Task: estimate the r2SCAN+rVV10 with HSE06 band edges result for P-3m1 MgBr2(0001) on R-3 NaBiO3(0001).
Answer: valence-band edge of the film above that of the substrate -0.568 eV and conduction-band edge of the film above that of the substrate 2.26 eV

Q: What does r2SCAN+rVV10 with HSE06 band edges give for cubic SnTe(100) grown on tetragonal Rb$_{2}$CaH$_{4}$(001)?
A: The valence-band edge of the film above that of the substrate is 2.42 eV and the conduction-band edge of the film above that of the substrate is -1.76 eV.